Simulation summary

Compound & Space group & Functional & Volume [Å³ per atom] \\
\hline
Sc3SbTe2 & C2/c & r²SCAN+rVV10 & 25.2 \\